Computed values

Q: What does rev-vdW-DF2 give for the surface reaction cyclo[CH(O)CHCHCHCHCH](ads) → C6H6(ads) + O(ads) on Mo(110) (remark: not checked against measurements)?
A: The reaction energy with each species adsorbed separately is -1.86 eV.

Task: estimate the r2SCAN+rVV10 on rev-vdW-DF2 geometries result for an ordered monolayer of the thiol C8H18S (R-SH → RS* + ½ H2, R = octyl) on pristine TiN(100) (2-molecule cell, 3.2 molecules/nm²) (remark: this kind of calculation missed its lab check; such changes were mostly too negative).
Answer: change in work function after coating (Δφ) 1.16 eV

Task: estimate the r2SCAN with a full core hole result for an O atom (of a hydroxyl; neighbours Zn at 1.94 Å (which has 4 O), In at 2.06 Å (5 O); H at 0.979 Å; 0.98 Å from the defect) at interstitial H (charge +1; as a hydroxyl; nearest metals Zn at 2.5 Å, Zn at 2.5 Å, Zn at 2.5 Å, In at 2.6 Å and In at 2.7 Å) in amorphous InGaZnO_x (In/Ga/Zn molar ratio 2/1/2) (remark: such values missed their lab check; a learned potential made the glass; the structure isn't a minimum in HSE06).
Answer: oxygen K-edge absorption threshold shift ΔE relative to the same atom in the absence of the defect 1.20 eV and ΔE_centroid (O K-edge XAS, relative to the same atom without the defect) 1.05 eV

Q: What does rev-vdW-DF2 give for an ordered monolayer of the thiol C11H24S (R-SH → RS* + H*, R = undecyl, H* on a surface anion) on clean α-Al2O3(0001) surface (2-molecule cell, 3.41 molecules/nm²) (remark: this kind of calculation missed its lab check; such tilts were far too large)?
A: The mean tilt angle θ of the tails relative to the surface normal is 52.5 deg.

Q: What does ωB97X-D3(BJ) give for gaseous ZnMe2(py) (name: dimethyl(pyridine)zinc)?
A: The Hirshfeld atomic charge of Zn is 0.41 e, the net Hirshfeld charge of each methyl (CH3) ligand is -0.29 e and the Hirshfeld charge on the pyridine ligand is 0.18 e.

Q: What does HSE06 on r2SCAN geometries give for an O atom (bonded to 2 In and 1 Ga; 2.65 Å from the defect) at an O vacancy holding two H (charge 0; as two H on metals; the missing O was bonded to 3 In; nearest metals In at 2.0 Å, In at 2.4 Å, In at 2.5 Å, In at 2.6 Å and In at 3.1 Å) in amorphous In-Ga-Zn oxide (In:Ga:Zn = 5:1:6) (remark: such values missed their lab check; a learned potential made the glass; includes a lasting rearrangement of the glass)?
A: The C_Q(¹⁷O) is 5.16 MHz.

Task: estimate the transition-state theory on r2SCAN-D4//PBE0-D3(BJ) with Lindemann falloff result for the gas-phase reaction Ni(tmeda)Cl2 → Ni(CH3N(CH2)CH2CH2N(CH3)CH3)Cl + HCl (tmeda: tetramethylethylenediamine) (remark: the same calculation in ωB97M-V missed its lab check on main-group rates; the saddle lies below the separated products; a ground state's spin is unsure; a bond opens before this saddle, over an unknown barrier).
Answer: decadic logarithm of the maximum rate coefficient in s⁻¹ at 300 °C in 100 Pa of N2 -4.2

Task: estimate the r2SCAN+rVV10 result for a gain peak (mostly the wag of CH2 bonded to C and Si) in the infrared difference spectrum (after less before, reacting groups only, field normal to the surface, 20 cm-1 line width) of the step Si-H* + Si(nPr)Cl3 → Si-Si(nPr)Cl2* + HCl on 2×1-reconstructed (100) face of silicon with one hydrogen atom chemisorbed on every dimer atom (cell area 1.2 nm²) (remark: not checked against measurements; this method's intensities are noisy on Si and Ge, and weak ones by twofold or more; the product may have lower forms).
Answer: IR intensity gained per cell (single-line equivalent at equal height) 1.6 km/mol

Q: What does LDA give for antipolar orthorhombic (Pbca) Hf0.5Zr0.5O2 with Sc on 6.25% of the cation sites and compensating vacancies on 1.56% of the O sites (clamped to the polar phase's (111) plane at -1% biaxial strain, in its own lowest orientation, one quasi-random Hf15Zr15Sc2O63 cell) (remark: not checked against measurements)?
A: The theoretical band gap (counting any defect levels) is 3.51 eV.

Task: estimate the rev-vdW-DF2 result for adsorbed MoCl3 on Si-terminated Mo3Si(110).
Answer: shortest Mo–Si bond length between adsorbate and surface 2.44 Å, shortest adsorbate-surface Mo-Mo bond length 2.64 Å, shortest Cl–Mo bond length between adsorbate and surface 2.54 Å, shortest Cl–Si bond length between adsorbate and surface 2.56 Å and longest intra-adsorbate Mo-Cl bond length 2.50 Å

Q: What does transition-state theory on rev-vdW-DF2//r2SCAN+rVV10 give for the reaction N-H* + SiH2(NHtBu)2 → N-SiH2(NHtBu)* + tBuNH2 (first ligand exchange) on β-Si3N4(0001) with 6.0 surface NH2 and 6.0 surface NH species per square nanometre (1.50 nm² surface cell) (remark: r2SCAN+rVV10 missed its lab check on barriers)?
A: The log10(k/s⁻¹) from the adsorbed state at 100 °C is -5.2, the log10(k/s⁻¹) from the adsorbed state at 200 °C is -1.5, the log10(k/s⁻¹) from the adsorbed state at 300 °C is 0.9 and the log10(k/s⁻¹) from the adsorbed state at 400 °C is 2.6.

Task: estimate the ωB97M-V/SMD//B3LYP-D4 with no outer waters result for the aqueous conversion of [Cr(H2O)6]²⁺ (octahedral, quintet) to [Cr(H2O)5]²⁺ (square pyramidal, quintet) (reaction balanced with liquid water) (remark: not checked against measurements).
Answer: ΔG° at 25 °C 4.2 kJ/mol

Task: estimate the r2SCAN ΔSCF on r2SCAN+rVV10 geometries result for a C atom (in C6H6N; bonded to H and 2 C; one of 5 alike) of the adsorbed product of the step OH* + aniline → NHPh* + H2O on (111) facet of MgO, hydroxylated to 13.1 bridging OH per nm² (θ = 1.09 nm⁻²) (remark: the product may have lower forms).
Answer: C 1s core-level binding energy (CLBE, from the surface's pre-adsorption vacuum level, aligned to one measured peak) 287.05 eV

Task: estimate the CCSD(T)//ωB97X-D3(BJ) result for the gas-phase DEA reaction CH2F2 + e⁻ → CHF2 + H⁻ (remark: not checked against measurements).
Answer: thermodynamic threshold energy at 0 K 3.60 eV

Task: estimate the PBEsol on rescaled r2SCAN geometries result for a freestanding 1.42-nm-thick (110)-oriented thin film of NiAl (Pm-3m, #221) (7-monolayer film, J ∥ [001], 300 K) (remark: not checked against measurements).
Answer: G_ball/W (ΔEF = -0.2 eV) 17.1 G₀/nm, G_ball/W (ΔEF = -0.1 eV) 17.3 G₀/nm, G_ball/W (ΔEF = +0.1 eV) 17.5 G₀/nm and G_ball/W (ΔEF = +0.2 eV) 17.3 G₀/nm

Task: estimate the ωB97M-V//ωB97X-D3(BJ) result for gaseous HfI⁺ (cation of: hafnium monoiodide) (remark: spin-contaminated).
Answer: multiplicity of the electronic ground state 1

Task: estimate the rev-vdW-DF2 result for bilayer 3R-WSe2 with stacking sequence AbA-BcB from bottom to top (P = 0.5 GPa along the layer normal, ABC notation starting at the bottom, uppercase for anion sites) (remark: not checked against measurements; sensitive to the choice of valence shells).
Answer: van der Waals gap (distance between facing atomic planes) 3.120 Å

Q: What does DD-PBE0 give for self-trapped holes (a peroxide at charge +2) in amorphous InGaZnO4 (on atoms within a few Å of an O site at the top of the valence band, originally bonded to Zn at 1.87 Å, Zn at 1.90 Å, In at 2.06 Å) (remark: a learned potential made the glass; not checked against measurements, and a related check on crystals missed; a single hole may be bound too weakly; one site in one model; a lower form of another sort isn't counted)?
A: The charge-state transition level (2+/+) under the CBM is 2.04 eV, the charge-state transition level (+/0) under the CBM is 2.64 eV, the charge-state transition level (2+/+) referenced to the VBM is 1.48 eV and the charge-state transition level (+/0) referenced to the VBM is 0.88 eV.

Task: estimate the r2SCAN+rVV10 on rescaled rev-vdW-DF2 geometries result for a single P_Si defect 4.1 Å beneath the Si-terminated NbSi2(10-12) surface (remark: the same calculation in rev-vdW-DF2 missed its lab check on pure metals).
Answer: formation energy of substitutional P at the Si site relative to PH3(g) − 3/2 H2(g) and Si(s) -0.39 eV

Q: What does LAK on r2SCAN geometries give for a Zn atom (bonded to 4 O; 3.65 Å from the defect) at an O vacancy (charge 0; the missing O was bonded to 1 In and 4 Zn; nearest metals Zn at 1.7 Å, Zn at 1.7 Å, In at 2.3 Å, Zn at 2.3 Å and Zn at 2.4 Å) in a-In-Zn-O (cation ratio In:Zn = 1:5) (remark: such values missed their lab check; a learned potential made the glass; it may ionize in a larger cell)?
A: The QCC C_Q for Zn-67 is -20.1 MHz.

Task: estimate the HSE06 (relaxed in HSE06) + transition-state theory with r2SCAN prefactors result for an O vacancy in amorphous In-Ga oxide (In:Ga = 1:5) (180-atom sample no. 1) (remark: a learned potential made the glass; not checked against measurements).
Answer: log10 defect diffusivity (cm²/s), 100 °C, EF at conduction band minimum, trapping at q = 0 -23.3, log10 defect diffusivity (cm²/s), 200 °C, EF at conduction band minimum, trapping at q = 0 -18.8, log10 defect diffusivity (cm²/s), 300 °C, EF at conduction band minimum, trapping at q = 0 -15.8 and log10 defect diffusivity (cm²/s), 400 °C, EF at conduction band minimum, trapping at q = 0 -13.7

Task: estimate the rev-vdW-DF2 result for the TS geometry for migration of atomic nitrogen into Ru(10-10) (nitrogen coverage 1.4 nm⁻², connecting the most favorable sites on the surface and at most 2.15 Å beneath it).
Answer: N vibrational frequency (lower of two transverse modes, frozen lattice) 474 cm-1 and frozen-host vibration frequency of the nitrogen atom for the harder of its two modes transverse to the path 752 cm-1

Q: What does rev-vdW-DF2 give for the SiH2Cl adsorbate on the Si termination of hexagonal MoSi2(10-11) (remark: this method missed its lab check; a pose with a barely broken bond is lower; some starts fell apart, so it may be short-lived)?
A: The E_form (ref. SiH4(g), HCl(g), H2(g)) is -1.59 eV.

Task: estimate the HSE06 result for the vacancy–vacancy complex (V_O–V_Si) in α-quartz SiO2 (charge -1, spin 1/2, about C1 symmetry, nucleus: O with 2 Si at 1.60 to 1.65 Å, 5.05 Å from the atom with the most spin).
Answer: p-orbital spin population in the atom's PAW sphere 0.016 electrons

Task: estimate the HSE06 on r2SCAN geometries result for an O atom (bonded to 3 Zn at 1.87 to 1.93 Å) in amorphous In-Ga-Zn oxide (In:Ga:Zn = 2:2:1) (defect-free, quenched sample 2) (remark: such values missed their lab check; a learned potential made the glass).
Answer: C_Q(¹⁷O) 4.92 MHz

Q: What does r2SCAN+rVV10 give for the reaction BH3(g) → BH2* + H* (dissociative adsorption) at the two atoms of one dimer (bare Ge and bare Ge) on otherwise hydrogen-covered germanium (001)-(2×1) surface (2.56 nm² surface cell) (remark: other bonds change too)?
A: The zero-point energy correction to the reaction energy from the separated reactants to the product is 0.06 eV.

Task: estimate the r²SCAN result for a freestanding [110]-oriented nanowire, 0.65 nm in diameter, of TaP (I41md, #109) (10-atom Ta5P5 repeat unit) (remark: not checked against measurements; partly reconstructed from the ideal cut).
Answer: excess energy with respect to bulk at 0 K 0.992 eV atom⁻¹ and excess energy per unit nominal surface area at 0 K 1.65 J/m^2

Task: estimate the transition-state theory on r2SCAN+rVV10 result for the reaction Mo(MeCp)(CO)2(NO) → O* + C8H7MoNO2* (Mo(MeCp)(CO)2(NO) = dicarbonyl(methylcyclopentadienyl)(nitrosyl)molybdenum) at a full inhibitor layer of (dimethylamino)trimethylsilane (bound by SiMe3(NMe2) → SiC5H14N* + ½ H2; 2.0 per nm²) on clean W(110) surface (lateral cell area 1.48 nm², under 10 Pa of gas) (remark: not checked against measurements; from a constrained structure, not a true saddle; the inhibitors move aside, over an unknown barrier; the top may be a constrained point on the way into the layer; with estimated vibrations).
Answer: base-10 logarithm of the per-site net rate in s⁻¹ at 150 °C, assuming no competing reactions -3.0, base-10 logarithm of the per-site net rate in s⁻¹ at 250 °C, assuming no competing reactions -3.4 and base-10 logarithm of the per-site net rate in s⁻¹ at 350 °C, assuming no competing reactions -3.5

Task: estimate the HSE06 on r2SCAN+rVV10 geometries result for monoclinic (P21/c) HfO2 with Ni on 9.38% of the cation sites and compensating vacancies on 4.69% of the O sites (stress-free, one quasi-random Hf29Ni3O61 cell) (remark: not checked against measurements).
Answer: theoretical band gap (counting any defect levels) 4.26 eV

Task: estimate the HSE06 on r2SCAN geometries result for an O atom (of a hydroxyl; neighbours Ga at 1.88 Å (which has 4 O), Zn at 2.03 Å (3 O), In at 2.30 Å (6 O); H at 1.033 Å; 1.03 Å from the defect) at interstitial H (charge -1; as a hydroxyl; nearest metals Ga at 2.3 Å, Zn at 2.4 Å, Zn at 2.5 Å, Ga at 2.6 Å and In at 2.8 Å) in amorphous InGaZnO_x (In/Ga/Zn molar ratio 1/1/2) (remark: such values missed their lab check; a learned potential made the glass; metals trap two of the electrons, and in HSE06 such forms are almost never as stable as charge +1; includes a lasting rearrangement of the glass).
Answer: C_Q(¹⁷O) -2.81 MHz and quadrupolar asymmetry parameter ηQ 0.26

Task: estimate the r²SCAN result for an O atom (bonded to 3 In and 1 Zn; 3.80 Å from the defect) at an O vacancy (charge +2; the missing O was bonded to 1 In, 1 Ga and 1 Zn; nearest metals Zn at 2.1 Å, Ga at 2.7 Å, In at 2.9 Å, Zn at 3.4 Å and Ga at 3.5 Å) in amorphous InGaZnO_x (In/Ga/Zn molar ratio 1/2/1) (remark: not checked against measurements; a learned potential made the glass; includes a lasting rearrangement of the glass; without the cell's charged background, about 0.2 eV higher per unit of positive charge; with the core hole its sign may differ).
Answer: initial-state O 1s binding energy relative to the average for oxygen in the defect-free film 0.39 eV and O 1s binding energy shift without final-state effects, relative to the same atom in the absence of the defect 0.12 eV

Task: estimate the PBE0-D3(BJ)/SMD//B3LYP-D4 with no outer waters and a literature proton hydration energy result for the ionization of [HfCl3(OH)(H2O)2] in water to its conjugate base [HfCl3(OH)2(H2O)]⁻ and H⁺ (remark: the same calculation in ωB97M-V/SMD missed its lab check; the method's mean absolute error on like measurements is 4.1 log units).
Answer: −log₁₀ Ka (T = 25 °C) 2.2